{"compound": "triclinic C9H7BrCuN3O2", "space_group": "#2", "method": "r2SCAN+rVV10", "Bader volume averaged over Cu sites [Å³]": 15.0, "Bader volume averaged over C sites [Å³]": 9.1, "Bader volume averaged over O sites [Å³]": 17.0, "Bader volume averaged over N sites [Å³]": 12.3, "Bader volume averaged over H sites [Å³]": 4.9, "Bader volume averaged over Br sites [Å³]": 31.7}
{"compound": "tetragonal La2Cu4SnGe3", "space_group": "#115", "method": "r²SCAN", "Bader volume averaged over La sites [Å³]": 21.9, "Bader volume averaged over Cu sites [Å³]": 15.3, "Bader volume averaged over Sn sites [Å³]": 22.4, "Bader volume averaged over Ge sites [Å³]": 20.6}
{"compound": "monoclinic Y6GeC2Se3", "space_group": "#12", "method": "r²SCAN", "Bader volume averaged over Y sites [Å³]": 15.2, "Bader volume averaged over Ge sites [Å³]": 31.6, "Bader volume averaged over C sites [Å³]": 22.7, "Bader volume averaged over Se sites [Å³]": 31.4}
{"compound": "cubic Mg4Pt7Ga6", "space_group": "#229", "method": "r²SCAN", "Bader volume averaged over Mg sites [Å³]": 5.8, "Bader volume averaged over Pt sites [Å³]": 23.1, "Bader volume averaged over Ga sites [Å³]": 14.9}
{"compound": "rhombohedral Sc3ZrNi4", "space_group": "#166", "method": "r²SCAN", "Bader volume averaged over Sc sites [Å³]": 10.9, "Bader volume averaged over Zr sites [Å³]": 14.3, "Bader volume averaged over Ni sites [Å³]": 19.9}
{"compound": "cubic LaIrP", "space_group": "#198", "method": "r²SCAN", "Bader volume averaged over La sites [Å³]": 21.4, "Bader volume averaged over Ir sites [Å³]": 24.0, "Bader volume averaged over P sites [Å³]": 17.4}
{"compound": "rhombohedral Ca3MnCl8", "space_group": "#166", "method": "r2SCAN+U+rVV10", "Bader volume averaged over Ca sites [Å³]": 13.1, "Bader volume averaged over Mn sites [Å³]": 11.7, "Bader volume averaged over Cl sites [Å³]": 32.6}
{"compound": "monoclinic PdGeS3", "space_group": "#12", "method": "r2SCAN+rVV10", "Bader volume averaged over Pd sites [Å³]": 18.3, "Bader volume averaged over Ge sites [Å³]": 12.7, "Bader volume averaged over S sites [Å³]": 25.3}
{"compound": "La9Sn3C2", "space_group": "P-3m1", "method": "r²SCAN", "Bader volume averaged over La sites [Å³]": 26.6, "Bader volume averaged over Sn sites [Å³]": 46.2, "Bader volume averaged over C sites [Å³]": 16.3}
{"compound": "monoclinic V3Mo3Fe", "space_group": "#11", "method": "r²SCAN", "Bader volume averaged over V sites [Å³]": 11.3, "Bader volume averaged over Mo sites [Å³]": 16.6, "Bader volume averaged over Fe sites [Å³]": 14.5}
{"compound": "Sc6N5", "space_group": "C2/m", "method": "r²SCAN", "Bader volume averaged over Sc sites [Å³]": 9.9, "Bader volume averaged over N sites [Å³]": 14.5}
{"compound": "cubic Fr2NaPuCl6", "space_group": "#225", "method": "r2SCAN+U", "Bader volume averaged over Fr sites [Å³]": 44.4, "Bader volume averaged over Na sites [Å³]": 9.0, "Bader volume averaged over Pu sites [Å³]": 20.0, "Bader volume averaged over Cl sites [Å³]": 35.1}
{"compound": "monoclinic Y4Te3Se2S2", "space_group": "#12", "method": "r2SCAN+rVV10", "Bader volume averaged over Y sites [Å³]": 15.3, "Bader volume averaged over Te sites [Å³]": 42.7, "Bader volume averaged over Se sites [Å³]": 32.8, "Bader volume averaged over S sites [Å³]": 29.6}
{"compound": "tetragonal LaMg12", "space_group": "#139", "method": "r²SCAN", "Bader volume averaged over La sites [Å³]": 30.2, "Bader volume averaged over Mg sites [Å³]": 17.2}
{"compound": "rhombohedral La7AsBr12", "space_group": "#148", "method": "r2SCAN+rVV10", "Bader volume averaged over La sites [Å³]": 24.1, "Bader volume averaged over As sites [Å³]": 33.5, "Bader volume averaged over Br sites [Å³]": 40.0}
{"compound": "tetragonal TlBa2AcF8", "space_group": "#119", "method": "r²SCAN", "Bader volume averaged over Tl sites [Å³]": 28.5, "Bader volume averaged over Ba sites [Å³]": 24.4, "Bader volume averaged over Ac sites [Å³]": 21.7, "Bader volume averaged over F sites [Å³]": 16.2}
{"compound": "monoclinic Sc2V4Cu3C3", "space_group": "#15", "method": "r²SCAN", "Bader volume averaged over Sc sites [Å³]": 10.5, "Bader volume averaged over V sites [Å³]": 9.7, "Bader volume averaged over Cu sites [Å³]": 17.4, "Bader volume averaged over C sites [Å³]": 11.8}
{"compound": "orthorhombic Ca2SnO4 (dicalcium stannate)", "space_group": "#74", "method": "r²SCAN", "Bader volume averaged over Ca sites [Å³]": 12.9, "Bader volume averaged over Sn sites [Å³]": 10.5, "Bader volume averaged over O sites [Å³]": 16.5}
{"compound": "rhombohedral VNiRh2", "space_group": "#166", "method": "r²SCAN", "Bader volume averaged over V sites [Å³]": 9.2, "Bader volume averaged over Ni sites [Å³]": 11.9, "Bader volume averaged over Rh sites [Å³]": 15.0}
{"compound": "rhombohedral CsLiSr2I6", "space_group": "#146", "method": "r2SCAN+rVV10", "Bader volume averaged over Cs sites [Å³]": 41.1, "Bader volume averaged over Li sites [Å³]": 4.8, "Bader volume averaged over Sr sites [Å³]": 20.8, "Bader volume averaged over I sites [Å³]": 58.6}
{"compound": "triclinic C13H28N2O13", "space_group": "#1", "method": "r2SCAN+rVV10", "Bader volume averaged over C sites [Å³]": 5.9, "Bader volume averaged over H sites [Å³]": 4.2, "Bader volume averaged over O sites [Å³]": 15.6, "Bader volume averaged over N sites [Å³]": 15.2}
{"compound": "monoclinic CsLiCdBr4", "space_group": "#11", "method": "r2SCAN+rVV10", "Bader volume averaged over Cs sites [Å³]": 39.2, "Bader volume averaged over Li sites [Å³]": 3.7, "Bader volume averaged over Cd sites [Å³]": 20.0, "Bader volume averaged over Br sites [Å³]": 40.4}
{"compound": "tetragonal RuRhAl2", "space_group": "#123", "method": "r²SCAN", "Bader volume averaged over Ru sites [Å³]": 21.8, "Bader volume averaged over Rh sites [Å³]": 21.2, "Bader volume averaged over Al sites [Å³]": 4.9}
{"compound": "tetragonal MoMn2PtN", "space_group": "#123", "method": "r²SCAN", "Bader volume averaged over Mo sites [Å³]": 13.4, "Bader volume averaged over Mn sites [Å³]": 10.1, "Bader volume averaged over Pt sites [Å³]": 22.0, "Bader volume averaged over N sites [Å³]": 9.0}